Calculated properties

- initially bare Si(100), with buckled dimers (p(2×2)), after adsorbing 13.5 I per nm², reaction 1/2 I2(g) → I(surface), 1.18 nm² cell: r2SCAN+rVV10 (remark: this method missed its lab check on metals; a rebuilt layer, which a real surface needn't reach) mean ΔE_rxn from zero up to this coverage -1.05 eV, interval-averaged reaction energy (coverage from 10.2/nm² to the current coverage) -0.27 eV
- oxygen-vacancy–nitrogen complex near the interface of m-HfO2(001) grown on a-SiO2, 0.5 Å inside the m-HfO2 layer, measured from interface 2: hybrid DFT (HSE06) (remark: one site in one model; not checked against measurements) nitrogen binding energy (positive when bound, relative to the free atom) for a charge-conserving reaction at q = 0 5.84 eV, nitrogen binding energy (positive when bound, relative to the free atom) for a charge-conserving reaction at q = -1 8.89 eV, binding energy (positive if bound) relative to a free N atom (Fermi level at the CBM of monoclinic HfO2) 8.89 eV
- titanium disilicide [Fddd, #70], freestanding 1.24-nm-thick (010)-oriented thin film, ordered chlorine adatoms on the upper surface at 4.9 per nm², 18 atomic planes, both surfaces ending in silicon and cut 0.72 Å above the nearest underlying titanium plane, axes a, b, c in order of increasing length: DFT (r2SCAN) z(Cl) − z(highest film atom) 1.60 angstrom, shortest Cl–Ti adsorbate–substrate distance 2.36 angstrom, shortest Cl–Si adsorbate–substrate distance 2.49 angstrom
- bare CoSi2(111), ending in a Si-Co-Si trilayer, ordered monolayer of the amine C10H6F17N (R-NH2 → RNH2*, R = 1H,1H,2H,2H-perfluorodecyl), 3.28 molecules per nm², 2 per cell: rev-vdW-DF2 (remark: this kind of calculation missed its lab check; such changes were mostly too negative) ΔΦ -1.83 eV
- dissociation of adsorbed SiBr3Cl to adsorbed SiBr2Cl and Br on Sc/Si-terminated ScSi(010) (unit cell with c < a < b): optB88-vdW//rev-vdW-DF2 (remark: the same calculation in rev-vdW-DF2 missed its lab check; it probably has a faster way to split; the saddle is mainly another motion than the bond's breaking) intrinsic activation energy of the surface step, from the adsorbed reactant 0.00 eV, Ea,app (from the gas-phase reactant) -3.43 eV
- am-Ga2O3, O atom (bonded to 3 Ga; to 4 Ga without the defect; 2.90 Å from the defect) at an O vacancy (charge +2; the missing O was bonded to 4 Ga; nearest metals Ga at 2.0 Å, Ga at 2.1 Å, Ga at 2.5 Å, Ga at 2.7 Å and Ga at 3.1 Å): DFT (r2SCAN) (remark: not checked against measurements; a learned potential made the glass; without the cell's charged background, about 0.2 eV higher per unit of positive charge; with the core hole its sign may differ) O 1s binding energy shift in the initial-state approximation, relative to the O mean in the pristine film -0.40 eV, initial-state O 1s core-level binding energy shift relative to the same atom in the defect-free structure -0.43 eV
- B–O scission by H3PO4(aq) + H3O⁺(aq) in borosilicate glass modeled as the B(OH)2–OSi(OH)3 cluster, 3 additional explicit water molecules, 1 M preassociated etchant, associative pathway: r2SCAN-D4/SMD//B3LYP-D4 (remark: this method missed its lab check; the change with temperature is unreliable) log10 of the pseudo-first-order Eyring rate constant per bond in s⁻¹ at 80 °C and 1 mol/L preassociated etchant 2.5, log10 of the pseudo-first-order Eyring rate constant per bond in s⁻¹ at 160 °C and 1 mol/L preassociated etchant 2.3
- thermal ALD of Co on Co(0001) from CoCl2, then (CH3)2NNH2, doses: 10 Pa for 2 s then 100 Pa for 10 s, with 5 s purges: a mean-field microkinetic model on rev-vdW-DF2 (worse than guessing on published processes) (remark: this model missed its lab check; growth may be false or begin too cold, as the functionals may put it too far downhill; by-products leave only because the model's crowding weakens their binding; unlimited, CVD-like growth from an endless supply of gas) net growth per cycle (GPC) of Co at 300 °C 0.23 atoms/nm², net growth per cycle (GPC) of Co at 400 °C 9.1 atoms/nm²
- bare TiN(100), reaction AlMe2(OiPr) → AlMe(OiPr)* + Me* (dissociative adsorption), 1.16 nm² cell: r2SCAN+rVV10 (remark: not checked against measurements) precursor-state adsorption energy before reaction (negative = bound) -2.89 eV
- diffusion of the Al self-interstitial along the coincidence interface of NiAl(110) with N-terminated wurtzite AlN(000-1), commensurate 8:11 interface supercell, rotated 12.4°, AlN strained 3.7%/-2.7%: DFT-PBEsol (remark: the same calculation in r2SCAN missed its lab check; an idealized interface; the defect's lowest form includes an antisite, and might come apart; may depend on the cell's width) migration barrier Em, [1-10] direction 1.74 eV
- hydroxylated (101) face of α-cristobalite SiO2 with 4.9 OH nm⁻² present as single silanols, band of the Si-O stretch of OH bonded to Hf and Si (one mode per cell) at the reacting site after the step O-H* + Hf(NEt2)4 → O-Hf(NEt2)3* + HNEt2, computational cell 1.6 nm² in area: rev-vdW-DF2 (remark: not checked against measurements; the product may have lower forms) absolute IR intensity A per cell (E-field perpendicular to the surface) 100 km/mol
- wurtzite AlN with 8.33% Ca and 8.33% Hf on the cation sublattice, (0001) film, equibiaxial strain +2%, one SQS realization (Al40Ca4Hf4N48), lowest unconstrained path found for polarization switching in 48 f.u.: DFT (LDA) (remark: not checked against measurements) polarization switching barrier 62.4 meV per formula unit
- rearranged form of bare monoclinic ZrO2(001), after adsorbing 2.8 HCl per nm², removal of one surface atom as H2O(g), 1.07 nm² cell: RPBE//r2SCAN+rVV10 (remark: not checked against measurements; a rebuilt layer, which a real surface needn't reach; an upper bound) lowest-energy removal cost among the sites examined, any ligands taken off the surface 1.13 eV
- MoS2, recoiling S atom, 2H polytype, bonded to 3 Mo, 150-atom cell at 0 K, at r2SCAN+rVV10's lattice, kicked about 3° off the line of one of its bonds, away from that neighbour, 98° from pointing at a bonded neighbour, 133° from the c axis, on a line that passes 0.2 Å from the S atom 4.8 Å ahead: r2SCAN molecular dynamics (remark: not checked against measurements) minimum recoil energy to leave any persistent lattice defect 8.69 eV, displacement threshold energy Ed for creating a Frenkel pair of any atom 8.69 eV
- splitting of surface-bound TaF5 into adsorbed TaF4 and one fluorine adatom on the aluminum-terminated (110) face of Al3Ta precovered with 17.2 hydrogen atoms per square nanometer, slab area 1.4 × 10⁻¹⁴ cm² per cell: harmonic transition-state theory on optB88-vdW//rev-vdW-DF2 (remark: the same calculation in rev-vdW-DF2 missed its lab check on clean surfaces' barriers; the surface itself rearranges; the search may have missed a lower arrangement of the layer; may include a further rebuilding of the surface; may be too fast, as any rise to the separated fragments isn't counted) log10(kf/s⁻¹) at 200 °C 5.5, log10(kf/s⁻¹) at 300 °C 6.6, log10(kf/s⁻¹) at 400 °C 7.4
- wurtzite AlN [P63mc], Mn on Al's site, net spin 3 μB at charge +1 and 4 μB at charge 0: DFT (r2SCAN) (remark: such values missed their lab check) emission FWHM at 0 K for electron capture in charge state +1 0.60 eV